Calculated properties

## AcBiO2Se in Cm
r2SCAN meta-GGA results
remark: without LO-TO splitting
highest-frequency Γ mode without LO–TO splitting: 476 1/cm